Computed values

According to HSE06, a substitutional lutetium impurity at the yttrium site in YB4 [P4/mbm, tetragonal] (sublattice concentration 1/8) has a substitution energy of 0.37 eV. According to optB88-vdW, a substitutional iridium impurity at the niobium site in Ba2LaNbO6 [C2/m, monoclinic] (sublattice concentration 1/4) (remark: doubtful: it includes the strain energy of another functional's geometry) has a substitution energy of 7.48 eV. According to PBEsol, S substituting for As in InAl2P2As [P63mc] (1 in 8) (remark: doubtful) has a substitution energy of -0.36 eV. At the r²SCAN level, a substitutional phosphorus impurity at the nitrogen site in β-TaNO (sublattice concentration 1/16) (remark: doubtful: the cell isn't fully relaxed) shows a substitution energy of 4.81 eV.